First-principles data

[DFT-PBEsol] TiHf2S6, 2D slab, +1% in-plane biaxial strain: E_vac − E_CBM = 5.59 eV
[DFT-r2SCAN] In6Se5S, 2D slab: E_vac − E_CBM = 4.31 eV
[DFT-r2SCAN] ordered TiS1.5Se0.5, 2D slab: E_vac − E_CBM = 5.83 eV
[DFT-r2SCAN] HfSeTe, 2D slab, +6% in-plane biaxial strain (remark: doubtful): E_vac − E_CBM = 4.51 eV
[HSEsol] ZrTiSn2S8, sheet, +0.75% biaxial strain in its plane: E_vac − E_CBM = 5.62 eV
[PBE0@PBE] PtSnSe4, 2D slab, in-plane uniaxial ε = +1.2%, ⊥ shortest lattice translation: E_vac − E_CBM = 4.28 eV
[HSE06@PBE] ordered MoSe1.75S0.25, 2D slab, +1% in-plane biaxial strain (remark: doubtful): E_vac − E_CBM = 3.45 eV
[DFT-HSE06] GST-124 (GeSb2Te4), 2D slab, uniaxially strained by +1% along a shortest lattice vector (remark: doubtful): E_vac − E_CBM = 4.28 eV
[DFT-PBEsol] PtSe2, sheet, +2% uniaxial strain in its plane, at right angles to a shortest lattice vector: E_vac − E_CBM = 4.39 eV
[DFT-PBEsol] Sb4Ga2Se6Te3, 2D slab, +4% in-plane biaxial strain (remark: doubtful): E_vac − E_CBM = 4.52 eV
[DFT-PBEsol] PtSnS4, 2D slab, -1% in-plane biaxial strain: E_vac − E_CBM = 4.95 eV
[HSEsol] VS2, sheet, on the lattice of MoS2: E_vac − E_CBM = 5.48 eV
[DFT (LDA)] PtAsF, 2D slab, in-plane uniaxial ε = +3%, ⊥ shortest lattice translation, other dimensions kept constant (remark: doubtful): E_vac − E_CBM = 4.49 eV
[DFT-PBEsol] TiSSe, 2D slab: E_vac − E_CBM = 5.81 eV
[DFT-PBEsol] PtSSe, sheet (remark: doubtful): E_vac − E_CBM = 4.81 eV
[LAK] Sb4Se3Te3, sheet (remark: doubtful): E_vac − E_CBM = 3.96 eV